Simulation summary

According to DFT (PBEsol), the band of the antisymmetric Mo-O stretch of O bonded to Hf and Mo (one mode per cell) at the reacting site after the step O-MoO2Cl* + H2O → O-MoO2(OH)* + HCl (earlier: MoO2Cl2 binds at O-H and loses Cl as HCl) on OH-covered monoclinic HfO2(-111) (2.3 terminal OH nm⁻², 2.3 bridging OH nm⁻²) (slab model with a cell area of 1.3 nm²) (remark: such values missed their lab check in r2SCAN+rVV10; the product may have lower forms) has a vibrational frequency in the harmonic approximation of 782 1/cm.

At the rev-vdW-DF2 level, the band of the bend of OH bonded to Si (mixed with the Si-O stretch of OH bonded to Si; 2 modes per cell) at the reacting site after the step O-H* + O-HfI3* → (O)2HfI2* + HI (earlier: HfI4 binds at O-H and loses I as HI) on amorphous SiO2 with 4.1 OH per nm² (1.5 nm² cell) (remark: such values missed their lab check in r2SCAN+rVV10; one small patch, and a learned potential made the glass; the product may have lower forms; less sure, as it couples to atoms that were held) shows an intensity-weighted centroid of the harmonic frequencies of 873 1/cm.

According to PBEsol at r²SCAN's lattice, B on Al's site next to Hf on Al's site in wurtzite AlN (P63mc) (charge +1, C1 symmetry, local vibrational mode: the 2nd highest of 2, mostly of atoms other than the defect's B, in a phonon gap) (remark: its lab check passed, but had no case like this) has a vibrational frequency in the harmonic approximation of 583 1/cm.

According to DFT (PBEsol), the band of the rock of NH2 bonded to Si (6 modes per cell) at the reacting site before the step N-H* + HfBr4 → N-HfBr3* + HBr on β-Si3N4(0001) with 6.0 NH2/nm² and 6.0 NH/nm² (slab model with a cell area of 1.5 nm²) (remark: such values missed their lab check in r2SCAN+rVV10) has an intensity-weighted centroid of the harmonic frequencies of 881 1/cm.